lutetium arsenate (I41/amd), germanium-for-arsenic substitution (Ge_As), sublattice concentration 1/8
functional: r²SCAN
total spin moment m_s of the cell: 1 μB
largest local magnetic moment (spin contribution): 0.161 μB